Crystal & Space group & lab value & Theory & Hill shear modulus [GPa] & VRH-averaged elastic modulus E [GPa] & Total energy with respect to the Pnma structure [meV/atom] & Poisson's ratio (Hill) & Polycrystalline longitudinal sound velocity [km s⁻¹] & S-wave velocity of the polycrystalline material [km s⁻¹] \\
\hline
WN & P6$_3$mc, No. 186 & WN (phase not stated): Young's modulus = 390 GPa (single crystal) & PET-OMAD-S (machine-learned potential) & 112.1 & 300.5 & 148.4 & 0.340 & 5.688 & 2.803 \\